First-principles data

Se vacancy with added H near the interface of amorphous HfO2 on monolayer WSe2, 1.6 Å from interface 1 in monolayer WSe₂ by TASK (remark: one site in one model; shallow levels aren't counted; the passivant doesn't stay bonded at the defect; its depth differs with its charge) => stable defect charge at EF = EV of 1L-WSe₂ 1 e, equilibrium charge state (EF at the 1L-WSe₂ CBM) -1 e